Calculations on intermetallic BaSc4Ru4 (space group #59) with r²SCAN yield a ρ of 6.53 g/cm^3, an energy relative to the most stable decomposition products of 153 meV atom⁻¹, an E_coh of 5.16 eV atom⁻¹ and a total DOS at the Fermi energy of 0.71 per eV per atom.

Calculations on BaAl2ON2 (space group Pca21) with HSE yield a theoretical electronic band gap of 2.57 eV.

Calculations on Re7CN2 (space group P-6m2) with GGA-PBEsol yield a ρ of 19.16 g/cm^3, an energy relative to the most stable decomposition products of 1 meV atom⁻¹ and a total DOS at the Fermi energy of 0.31 per eV per atom.

Calculations on interstitial Ag in GaTiF7 (space group P3121) with r²SCAN yield a V(host + one Ag atom) − V(host) of 20.9 Å^3 and a difference in total cell magnetic moment (with minus without one interstitial Ag atom) of 1 μB.

Calculations on potassium zirconium nitride (KZr4N5) (space group #166) with r²SCAN+rVV10 yield a ρ of 5.94 g/cm^3, an energy relative to the most stable decomposition products of -1 meV atom⁻¹, an E_coh of 6.65 eV atom⁻¹ and a total DOS at the Fermi energy of 0.15 per eV per atom.

Calculations on aluminum titanium niobium oxide (AlTiNbO6) (space group #65) with r²SCAN yield a ρ of 4.71 g/cm^3, an energy relative to the most stable decomposition products of 42 meV atom⁻¹ and an E_coh of 6.66 eV atom⁻¹.

Calculations on strontium thorium tin arsenide (Sr3Th2Sn2As6) (space group #166) with r²SCAN+rVV10 yield a formation enthalpy of -1.24 eV atom⁻¹.

Calculations on Cs4NaSnWO3F9 (space group #160) with r²SCAN yield a ρ of 4.86 g/cm^3, an energy relative to the most stable decomposition products of 4 meV atom⁻¹ and an E_coh of 4.52 eV atom⁻¹.

With r²SCAN, we obtain for Bi4Si3Se12 (space group #220) an incompressibility of 19 GPa.

Calculations on copper magnesium scandium oxide (CuMg2ScO4) (space group #164) with r²SCAN yield a ρ of 3.76 g/cm^3, an energy relative to the most stable decomposition products of 52 meV atom⁻¹ and an E_coh of 5.57 eV atom⁻¹.

With r²SCANh, we obtain for beryllium selenide (space group #194) a formation enthalpy of -0.40 eV atom⁻¹.

Calculations on InGaBi2 (space group I-42d) with r²SCAN+rVV10 yield an elongation of the equilibrium crystal shape of 1, an ECS flatness of 1.02, a Wulff area ratio A_{hkl}/A_total for the dominant form of 47 %, an average surface energy of the equilibrium crystal shape of 0.48 J m-2, a 5 nm particle formation energy of 0.118 eV atom⁻¹ and a sphericity of the equilibrium crystal shape of 0.95.

With r²SCAN+rVV10, we obtain for yttrium scandium sulfide (Y3ScS6) (space group #11) a ρ of 4.08 g/cm^3, an energy relative to the most stable decomposition products of 26 meV atom⁻¹ and an E_coh of 5.93 eV atom⁻¹.

With r²SCAN, we obtain for intermetallic Mg3Ni2(110) (space group #213) (nonmagnetic calculation) a γ_surf of 1.10 J m-2.

With DD-r²SCANH with spin-orbit coupling, we obtain for lithium copper telluride (Li9Cu7Te8) (space group #216) a theoretical electronic band gap of 1.97 eV.

With r²SCAN, we obtain for the (011) surface of terbium indium silicide (Tb6InSi2) (space group #71) a γ_surf of 1.19 J m-2.

Calculations on the (001) surface of lanthanum rhodium carbide (La3RhC4) (space group #12) with r²SCAN yield a γ_surf of 1.01 J m-2.

With r²SCAN, we obtain for protactinium silicide (Pa3Si) (space group #221) an incompressibility of 116 GPa.

With r²SCAN+rVV10, we obtain for AgZn2AlSe3S (space group #8) a net spin moment of 0.00 μB per atom.

With r²SCAN, we obtain for SbS2 (space group #12) an ε∞ (r2SCAN) of 10.69.

With GW (G₀W₀@r²SCAN), we obtain for WP8O14 (space group #166) (start: r²SCAN) a theoretical electronic band gap of 4.59 eV.

Calculations on the (101) surface of Cu2ZnGeO4 (space group Pc) with r²SCAN (remark: may be polar) yield a γ_surf of 0.72 J m-2.

With r²SCAN, we obtain for the (310) surface of Mg3InN (space group Pm-3m) a γ_surf of 0.96 J m-2.

Calculations on the (001) surface of potassium rhodium arsenide (KRh2As2) (space group #139) with r²SCAN yield a γ_surf of 0.36 J m-2.

With r²SCAN, we obtain for mercury titanate (space group #148) a ρ of 7.96 g/cm^3, an energy relative to the most stable decomposition products of 55 meV atom⁻¹ and an E_coh of 4.84 eV atom⁻¹.

Calculations on intermetallic Th3Mn (space group #63) with r²SCAN yield an incompressibility of 55 GPa.

With r²SCAN+rVV10, we obtain for silver gold indium oxide (Ag2AuIn3O6) (space group #12) a formation enthalpy of -1.26 eV atom⁻¹.

Calculations on HoAlO3 (space group Pnma) with r²SCAN yield a self-trapping energy EST of a hole of 0.47 eV and a separation between the STH level and the top of the valence band of 1.73 eV.

Calculations on intermetallic Hf4CuAu3 (space group #25) with r²SCAN (remark: the magnetic order is undecided) yield a net spin moment of 0.29 μB per atom.

Calculations on technetium silicide (Tc3Si) (space group #86) with GGA-PBEsol yield a ρ of 9.77 g/cm^3, an energy relative to the most stable decomposition products of 56 meV atom⁻¹ and a total DOS at the Fermi energy of 0.78 per eV per atom. Measurements on Tc3Si (phase not stated) find a density of 9.822 g/cm³ (X-ray).

Calculations on nickel(II) metavanadate (space group #12) with r²SCAN+U yield a surface oxygen vacancy formation energy of 3.82 eV.

With r²SCAN, we obtain for BaHSi2B2O8F (space group #8) a formation enthalpy of -2.80 eV atom⁻¹.